First-principles data

According to transition-state theory on ωB97M-V//r2SCAN+rVV10, the reaction Ru(acac)2(CO)2 → Ru(acac)2(CO)* + CO (Ru(acac)2(CO)2 = bis(acetylacetonato)dicarbonylruthenium) at a full inhibitor layer of acetic acid (bound by AcOH + OH* → C2H3O2* + H2O; 0.7 per nm²) on methylated amorphous SiO<sub>2</sub> with 2.8 Si-CH<sub>3</sub>/nm² and 1.4 OH/nm² (model of SiOCH) (1.45 nm² surface unit cell, gas-phase pressure of 10 Pa) (remark: not checked against measurements; crowded by its periodic images; one patch of a glass that a learned potential made; the slab may have a lower form; with estimated vibrations) has a lg(r<sub>net</sub> / s⁻¹) per site, competing pathways excluded, T = 150 °C of -12.0, a lg(r<sub>net</sub> / s⁻¹) per site, competing pathways excluded, T = 250 °C of -10.3 and a lg(r<sub>net</sub> / s⁻¹) per site, competing pathways excluded, T = 350 °C of -9.2.
At the transition-state theory on HSE06-D3(BJ)//r2SCAN+rVV10 level, the reaction O-[C3H9Si]* + ZrCp(NMe2)3 → O-Zr(C5H5)(NMe2)2* + [C3H9Si]NMe2 (ZrCp(NMe2)3 = (cyclopentadienyl)tris(dimethylamido)zirconium) at a full inhibitor layer of (dimethylamino)trimethylsilane (bound by SiMe3(NMe2) + H* → SiC3H9* + C2H7N; 2.5 per nm²), less one molecule per cell, on non-crystalline HfO<sub>2</sub> with 6.7 surface OH groups per square nanometer (1.19 nm² surface unit cell, gas-phase pressure of 10 Pa) (remark: not checked against measurements; from a constrained structure, not a true saddle; one patch of a glass that a learned potential made; with estimated vibrations) shows a lg(r<sub>net</sub> / s⁻¹) per site, competing pathways excluded, T = 150 °C of -13.7, a lg(r<sub>net</sub> / s⁻¹) per site, competing pathways excluded, T = 250 °C of -12.1 and a lg(r<sub>net</sub> / s⁻¹) per site, competing pathways excluded, T = 350 °C of -11.1.